Simulation summary

- In-Zn-O in the amorphous phase (In:Zn at. ratio 1:3), In atom (with a share of the trapped electrons; neighbours O at 2.12, 2.14, 2.23 and 2.27 Å; nearest metal Zn at 2.65 Å; 2.04 Å from the defect) at an O vacancy holding one H (charge -1; as H on metal; the missing O was bonded to 1 In and 3 Zn; nearest metals Zn at 1.5 Å, Zn at 1.8 Å, In at 2.0 Å, Zn at 2.5 Å and Zn at 3.1 Å): r²SCAN (remark: such values missed their lab check, which had only other elements; a learned potential made the glass; it may ionize in a larger cell; metals trap two of the electrons, and in HSE06 such forms are almost never as stable as charge +1) ¹¹⁵In NMR quadrupolar coupling parameter C_Q -201 MHz, EFG asymmetry parameter η 0.68
- non-crystalline In–Ga–Zn oxide with [In]:[Ga]:[Zn] = 5:1:3, In atom (bonded to 6 O; 3.95 Å from the defect) at an O vacancy holding one H (charge -1; as H on metal; the missing O was bonded to 2 In, 1 Ga and 1 Zn; nearest metals In at 1.8 Å, In at 1.9 Å, In at 2.7 Å, In at 3.3 Å and Ga at 3.6 Å): LAK on r2SCAN geometries (remark: such values missed their lab check, which had only other elements; a learned potential made the glass; it may ionize in a larger cell; metals trap two of the electrons, and in HSE06 such forms are almost never as stable as charge +1) ¹¹⁵In NMR quadrupolar coupling parameter C_Q -232 MHz
- InGaZnO4 quenched into the amorphous state at 3 K ps⁻¹, In atom (bonded to 6 O; 3.23 Å from the defect) at interstitial H (charge +1; as a hydroxyl; nearest metals Ga at 2.3 Å, Ga at 2.4 Å, In at 2.6 Å, Ga at 3.0 Å and Ga at 3.0 Å): r²SCAN (remark: such values missed their lab check, which had only other elements; a learned potential made the glass; the sign means little, as η is near 1) ¹¹⁵In NMR quadrupolar coupling parameter C_Q 238 MHz, EFG asymmetry parameter η 0.94
- non-crystalline In–Ga–Zn oxide with [In]:[Ga]:[Zn] = 5:1:6, In atom (bonded to 6 O; 2.64 Å from the defect) at interstitial H (charge +1; as a hydroxyl; nearest metals In at 2.6 Å, In at 2.6 Å, In at 2.7 Å, In at 2.8 Å and Zn at 3.5 Å): HSE06 on r2SCAN geometries (remark: such values missed their lab check, which had only other elements; a learned potential made the glass; includes a lasting rearrangement of the glass) ¹¹⁵In NMR quadrupolar coupling parameter C_Q -232 MHz
- non-crystalline In–Ga–Zn oxide with [In]:[Ga]:[Zn] = 3:1:1, In atom (bonded to 5 O; 3.83 Å from the defect) at an O vacancy holding one H (charge +1; as H on metal; the missing O was bonded to 2 In, 1 Ga and 1 Zn; nearest metals Ga at 1.9 Å, In at 2.4 Å, In at 2.5 Å, Zn at 2.6 Å and In at 3.4 Å): LAK on r2SCAN geometries (remark: such values missed their lab check, which had only other elements; a learned potential made the glass) ¹¹⁵In NMR quadrupolar coupling parameter C_Q -269 MHz
- non-crystalline In–Ga–Zn oxide with [In]:[Ga]:[Zn] = 2:2:1, In atom (bonded to 5 O at 2.07 to 2.36 Å), quenched sample no. 2, free of defects: r2SCAN with semicore states (remark: such values missed their lab check, which had only other elements; a learned potential made the glass) ¹¹⁵In NMR quadrupolar coupling parameter C_Q 356 MHz
- non-crystalline In–Ga–Zn oxide with [In]:[Ga]:[Zn] = 4:1:1, In atom (bonded to 5 O; 2.47 Å from the defect) at an O vacancy holding two H (charge +2; as one H on metal and a hydroxyl; the missing O was bonded to 3 In and 1 Zn; nearest metals Zn at 1.9 Å, In at 2.1 Å, In at 2.2 Å, In at 2.4 Å and In at 3.6 Å): HSE06 on r2SCAN geometries (remark: such values missed their lab check, which had only other elements; a learned potential made the glass; the sign means little, as η is near 1) ¹¹⁵In NMR quadrupolar coupling parameter C_Q -256 MHz
- In-Ga-O in the amorphous phase (In:Ga at. ratio 3:1), In atom (bonded to 6 O at 2.13 to 2.23 Å), quenched sample no. 2, free of defects: r2SCAN with semicore states (remark: such values missed their lab check, which had only other elements; a learned potential made the glass; the sign means little, as η is near 1) ¹¹⁵In NMR quadrupolar coupling parameter C_Q -85 MHz
- amorphous In-Zn oxide (In:Zn = 2:1), In atom (bonded to 6 O; to 5 O without the defect; 2.79 Å from the defect) at interstitial H (charge -1; as a hydroxyl; nearest metals In at 2.5 Å, In at 2.8 Å, In at 2.8 Å, In at 3.1 Å and In at 3.4 Å): LAK on r2SCAN geometries (remark: such values missed their lab check, which had only other elements; a learned potential made the glass; metals trap two of the electrons, and in HSE06 such forms are almost never as stable as charge +1; includes a lasting rearrangement of the glass) ¹¹⁵In NMR quadrupolar coupling parameter C_Q 180 MHz
- amorphous In2O3, In atom (bonded to 5 O; to 6 O without the defect; 2.70 Å from the defect) at an O vacancy holding two H (charge 0; as two H on metals; the missing O was bonded to 4 In; nearest metals In at 2.1 Å, In at 2.4 Å, In at 2.7 Å, In at 2.8 Å and In at 3.5 Å): HSE06 on r2SCAN geometries (remark: such values missed their lab check, which had only other elements; a learned potential made the glass; includes a lasting rearrangement of the glass) ¹¹⁵In NMR quadrupolar coupling parameter C_Q 215 MHz
- In-Zn-O in the amorphous phase (In:Zn at. ratio 1:2), In atom (bonded to 6 O; 3.08 Å from the defect) at interstitial H (charge -1; as H on metal; nearest metals Zn at 1.6 Å, In at 2.3 Å, In at 2.5 Å, Zn at 2.8 Å and In at 3.1 Å): HSE06 on r2SCAN geometries (remark: such values missed their lab check, which had only other elements; a learned potential made the glass; the structure isn't a minimum in HSE06; usually not the lowest form at this charge; includes a lasting rearrangement of the glass) ¹¹⁵In NMR quadrupolar coupling parameter C_Q -180 MHz
- amorphous In-Ga-Zn oxide (In:Ga:Zn = 2:1:1), In atom (bonded to 5 O at 2.07 to 2.18 Å), defect-free, quenched sample 2: r²SCAN (remark: such values missed their lab check, which had only other elements; a learned potential made the glass) ¹¹⁵In NMR quadrupolar coupling parameter C_Q 135 MHz, EFG asymmetry parameter η 0.48
- non-crystalline In–Ga–Zn oxide with [In]:[Ga]:[Zn] = 3:2:1, In atom (bonded to 6 O at 2.11 to 2.39 Å), quenched sample no. 1, free of defects: r2SCAN with semicore states (remark: such values missed their lab check, which had only other elements; a learned potential made the glass) ¹¹⁵In NMR quadrupolar coupling parameter C_Q 182 MHz
- non-crystalline In–Ga–Zn oxide with [In]:[Ga]:[Zn] = 2:1:2, In atom (bonded to 5 O at 2.06 to 2.21 Å), quenched sample no. 2, free of defects: LAK on r2SCAN geometries (remark: such values missed their lab check, which had only other elements; a learned potential made the glass) ¹¹⁵In NMR quadrupolar coupling parameter C_Q 115 MHz
- non-crystalline In–Ga–Zn oxide with [In]:[Ga]:[Zn] = 3:1:2, In atom (bonded to 5 O; to 6 O without the defect; 3.59 Å from the defect) at an O vacancy (charge +2; the missing O was bonded to 3 In and 1 Zn; nearest metals Zn at 1.9 Å, In at 2.3 Å, In at 2.4 Å, In at 2.6 Å and In at 3.4 Å): r²SCAN (remark: such values missed their lab check, which had only other elements; a learned potential made the glass; includes a lasting rearrangement of the glass) ¹¹⁵In NMR quadrupolar coupling parameter C_Q -192 MHz, EFG asymmetry parameter η 0.72
- non-crystalline In–Ga–Zn oxide with [In]:[Ga]:[Zn] = 2:3:1, In atom (bonded to 6 O at 2.05 to 2.27 Å), quenched sample no. 2, free of defects: r2SCAN with semicore states (remark: such values missed their lab check, which had only other elements; a learned potential made the glass) ¹¹⁵In NMR quadrupolar coupling parameter C_Q 231 MHz
- non-crystalline In–Ga–Zn oxide with [In]:[Ga]:[Zn] = 1:1:2, In atom (bonded to 5 O at 2.05 to 2.28 Å), quenched sample no. 5, free of defects: HSE06 on r2SCAN geometries (remark: such values missed their lab check, which had only other elements; a learned potential made the glass) ¹¹⁵In NMR quadrupolar coupling parameter C_Q 318 MHz
- In-Ga-O in the amorphous phase (In:Ga at. ratio 2:1), In atom (bonded to 6 O; 2.92 Å from the defect) at interstitial H (charge -1; as H on metal; nearest metals Ga at 1.5 Å, Ga at 2.6 Å, Ga at 2.9 Å, In at 2.9 Å and In at 3.3 Å): r²SCAN (remark: such values missed their lab check, which had only other elements; a learned potential made the glass; usually not the lowest form at this charge; includes a lasting rearrangement of the glass) ¹¹⁵In NMR quadrupolar coupling parameter C_Q -304 MHz, EFG asymmetry parameter η 0.52
- non-crystalline In–Ga–Zn oxide with [In]:[Ga]:[Zn] = 10:1:1, In atom (bonded to 6 O; to 5 O without the defect; 2.13 Å from the defect) at an O vacancy (charge +2; the missing O was bonded to 2 In and 1 Zn; nearest metals In at 2.1 Å, Zn at 2.2 Å, In at 2.6 Å, In at 3.3 Å and In at 3.4 Å): LAK on r2SCAN geometries (remark: such values missed their lab check, which had only other elements; a learned potential made the glass) ¹¹⁵In NMR quadrupolar coupling parameter C_Q -211 MHz
- non-crystalline In–Ga–Zn oxide with [In]:[Ga]:[Zn] = 2:1:3, In atom (bonded to 5 O; 2.67 Å from the defect) at interstitial H (charge +1; as a hydroxyl; nearest metals Zn at 2.5 Å, In at 2.7 Å, In at 2.7 Å, In at 2.7 Å and Zn at 2.9 Å): HSE06 on r2SCAN geometries (remark: such values missed their lab check, which had only other elements; a learned potential made the glass; includes a lasting rearrangement of the glass) ¹¹⁵In NMR quadrupolar coupling parameter C_Q -311 MHz
- In-Zn-O in the amorphous phase (In:Zn at. ratio 1:1), In atom (bonded to 6 O; 2.68 Å from the defect) at interstitial H (charge +1; as a hydroxyl; nearest metals Zn at 2.2 Å, Zn at 2.4 Å, Zn at 2.5 Å, In at 2.6 Å and In at 2.7 Å): HSE06 on r2SCAN geometries (remark: such values missed their lab check, which had only other elements; a learned potential made the glass; includes a lasting rearrangement of the glass; the sign means little, as η is near 1) ¹¹⁵In NMR quadrupolar coupling parameter C_Q -137 MHz
- non-crystalline In–Ga–Zn oxide with [In]:[Ga]:[Zn] = 4:2:3, In atom (bonded to 5 O and 1 H; to 5 O without the defect; 1.93 Å from the defect) at interstitial H (charge -1; as H on metal; nearest metals In at 1.9 Å, In at 1.9 Å, Ga at 2.8 Å, Ga at 2.9 Å and In at 3.2 Å): r²SCAN (remark: such values missed their lab check, which had only other elements; a learned potential made the glass; usually not the lowest form at this charge) ¹¹⁵In NMR quadrupolar coupling parameter C_Q -172 MHz, EFG asymmetry parameter η 0.08
- In-Ga-O in the amorphous phase (In:Ga at. ratio 1:1), In atom (bonded to 5 O; 3.19 Å from the defect) at interstitial H (charge +1; as a hydroxyl; nearest metals Ga at 2.4 Å, Ga at 2.5 Å, In at 2.5 Å, In at 2.6 Å and Ga at 3.1 Å): r²SCAN (remark: such values missed their lab check, which had only other elements; a learned potential made the glass) ¹¹⁵In NMR quadrupolar coupling parameter C_Q -396 MHz, EFG asymmetry parameter η 0.58